According to a dielectric-dependent hybrid + spin-orbit coupling, Ca0.5Pb0.5GeO3/NaSbO3 on LSAT(001) has a VBO (Ca0.5Pb0.5GeO3 relative to NaSbO3) of 1.88 eV, a calculated energy gap of Ca0.5Pb0.5GeO3 of 1.82 eV and a calculated energy gap of NaSbO3 of 3.63 eV.

According to r²SCAN+rVV10 with HSE06 band edges, the monoclinic Al2O3 (100)/tetragonal ZrO2 (001) interface has a VBO (Al2O3 relative to ZrO2) of 1.52 eV and a CBO (Al2O3 relative to ZrO2) of 2.47 eV.